Computed values

LAK on r2SCAN geometries gives an O atom (bonded to 2 In and 2 Ga; 3.16 Å from the defect) at interstitial H (charge -1; as H on metal; nearest metals Ga at 1.6 Å, In at 2.6 Å, Zn at 2.7 Å, In at 3.4 Å and Ga at 3.6 Å) in InGaZnO4 (amorphous, low density, 4.75 g/cm³) (remark: such values missed their lab check; a learned potential made the glass; usually not the lowest form at this charge; the sign means little, as η is near 1) a quadrupole coupling C_Q of ¹⁷O of 3.50 MHz.